- the reaction NH2NH* → NH2N* + H* on Mo(110): rev-vdW-DF2 (remark: this method missed its lab check) E_TS − E_IS, with the adsorbed reactant as initial state 1.02 eV
- surface reaction (CH3)2NNH2_ads → N(CH3)2_ads + NH2_ads over Ru(0001): optB88-vdW//rev-vdW-DF2 (remark: the same calculation in rev-vdW-DF2 missed its lab check) E_TS − E_IS, with the adsorbed reactant as initial state 0.30 eV, transition-state energy referenced to the vapour-phase reactant -1.51 eV
- the reaction Al(CH3)2Cl* → Al(CH3)Cl* + CH3* on Al/Sc-terminated Al3Sc(111): rev-vdW-DF2 (remark: this method missed its lab check) E_TS − E_IS, with the adsorbed reactant as initial state 0.44 eV, transition-state energy referenced to the vapour-phase reactant -0.99 eV
- CHNH2* ⟶ CNH2* + H* at the Si-terminated (011) facet of IrSi (lattice constants b < a < c): r2SCAN+rVV10//rev-vdW-DF2 (remark: the same calculation in rev-vdW-DF2 missed its lab check) E_TS − E_IS, with the adsorbed reactant as initial state 1.39 eV
- HCO* → CO* + H* on Ni(111): optB88-vdW//rev-vdW-DF2 (remark: the same calculation in rev-vdW-DF2 missed its lab check) E_TS − E_IS, with the adsorbed reactant as initial state 0.25 eV
- reaction star-C4* → CCC* + C* on Ni/Si-terminated NiSi(111), star-C4: three bare carbon atoms around a fourth: RPBE//rev-vdW-DF2 (remark: the surface itself rearranges) E_TS − E_IS, with the adsorbed reactant as initial state 1.41 eV
- the reaction CH3CH* → CH3C* + H* on Rh(111): optB88-vdW//rev-vdW-DF2 (remark: the same calculation in rev-vdW-DF2 missed its lab check) E_TS − E_IS, with the adsorbed reactant as initial state 0.03 eV
- SiCl4* dissociation to SiCl3* + Cl* on Si-terminated RhSi(011), a MnP-type structure indexed with b < a < c: optB88-vdW//rev-vdW-DF2 (remark: the same calculation in rev-vdW-DF2 missed its lab check) E_TS − E_IS, with the adsorbed reactant as initial state 0.88 eV, transition-state energy referenced to the vapour-phase reactant 0.33 eV
- reaction CH2NH* → CH2* + NH* on Si/Ti-terminated C54-TiSi2(131) (axes a < b < c): rev-vdW-DF2 (remark: this method missed its lab check) E_TS − E_IS, with the adsorbed reactant as initial state 1.16 eV, transition-state energy referenced to the vapour-phase reactant -1.10 eV
- CH3CHO* → CH3CO* + H* on Ir(211): RPBE//rev-vdW-DF2 E_TS − E_IS, with the adsorbed reactant as initial state 0.05 eV, transition-state energy referenced to the vapour-phase reactant -0.80 eV
- the reaction RuH(PF3)* → RuH* + PF3* on Al-terminated RuAl(100): RPBE//rev-vdW-DF2 E_TS − E_IS, with the adsorbed reactant as initial state 1.75 eV
- H atom transfer from adsorbed SiH2N(CH3)2 to the Si-terminated NiSi2(111) surface, leaving SiHN(CH3)2*: RPBE//rev-vdW-DF2 E_TS − E_IS, with the adsorbed reactant as initial state 0.63 eV